Computed values

Task: estimate the the Bethe-Salpeter equation (on r2SCAN's bands, from G0W0's gap) result for (BF₃)(SeOF₂)(CF₄)₂ (space group P1) (gap: G0W0).
Answer: theoretical lowest dipole-allowed excitonic transition energy (using the G_0W_0 gap) 7.23 eV

Q: What does the Bethe-Salpeter equation (on r2SCAN's bands, from G0W0's gap) give for LiDy₄MgHfTaO₁₂ (space group P-1) (gap: G0W0) (remark: 4f levels left out)?
A: The theoretical lowest dipole-allowed excitonic transition energy (using the G_0W_0 gap) is 5.65 eV.

Task: estimate the the Bethe-Salpeter equation (on r2SCAN's bands, from G0W0's gap) result for NdYIn₂O₆ (space group P31m) (gap: G0W0) (remark: 4f levels left out).
Answer: theoretical lowest dipole-allowed excitonic transition energy (using the G_0W_0 gap) 3.94 eV

Q: What does the Bethe-Salpeter equation (on r2SCAN's bands, from G0W0's gap) give for AlH₂SICl₂ (space group P2₁) (gap: G0W0)?
A: The theoretical lowest dipole-allowed excitonic transition energy (using the G_0W_0 gap) is 5.97 eV.

Q: What does the Bethe-Salpeter equation (on r2SCAN's bands, from G0W0's gap) give for CaO2 (space group Pa-3) (gap: G0W0)?
A: The theoretical lowest dipole-allowed excitonic transition energy (using the G_0W_0 gap) is 4.56 eV.

Task: estimate the the Bethe-Salpeter equation (on r2SCAN's bands, from G0W0's gap) result for KMoSbO₅ (space group P2₁/c).
Answer: theoretical lowest dipole-allowed excitonic transition energy (using the G_0W_0 gap) 4.39 eV

Task: estimate the the Bethe-Salpeter equation (on r2SCAN's bands, from G0W0's gap) result for In₃Sn(PF₆)₃Cl₂ (space group P1) (gap: G0W0).
Answer: theoretical lowest dipole-allowed excitonic transition energy (using the G_0W_0 gap) 5.10 eV

Task: estimate the the Bethe-Salpeter equation (on r2SCAN's bands, from G0W0's gap) result for Ca₇Ge₄Cl₂₈ (space group P-1).
Answer: theoretical lowest dipole-allowed excitonic transition energy (using the G_0W_0 gap) 5.03 eV

Task: estimate the the Bethe-Salpeter equation (on r2SCAN's bands, from G0W0's gap) result for HfTi₂O₆ (space group I4₁/amd) (gap: G0W0).
Answer: theoretical lowest dipole-allowed excitonic transition energy (using the G_0W_0 gap) 3.77 eV

Q: What does the Bethe-Salpeter equation (on r2SCAN's bands, from G0W0's gap) give for NH4Na2Tl3Be2InAlF14 (space group P1) (gap: G0W0)?
A: The theoretical lowest dipole-allowed excitonic transition energy (using the G_0W_0 gap) is 5.80 eV.

Q: What does the Bethe-Salpeter equation (on r2SCAN's bands, from G0W0's gap) give for Ba3Sn2O6 (space group R3c) (gap: G0W0)?
A: The theoretical lowest dipole-allowed excitonic transition energy (using the G_0W_0 gap) is 3.35 eV.

Task: estimate the the Bethe-Salpeter equation (on r2SCAN's bands, from G0W0's gap) result for ordered RbBr₀.₅Cl₂.₅ (space group P2₁/m) (gap: G0W0).
Answer: theoretical lowest dipole-allowed excitonic transition energy (using the G_0W_0 gap) 4.46 eV

Task: estimate the the Bethe-Salpeter equation (on r2SCAN's bands, from G0W0's gap) result for InPF₆ (space group R-3) (gap: G0W0).
Answer: theoretical lowest dipole-allowed excitonic transition energy (using the G_0W_0 gap) 7.16 eV

Q: What does the Bethe-Salpeter equation (on r2SCAN's bands, from G0W0's gap) give for GaAlH₄SeSBrCl₅ (space group P1) (gap: G0W0)?
A: The theoretical lowest dipole-allowed excitonic transition energy (using the G_0W_0 gap) is 5.52 eV.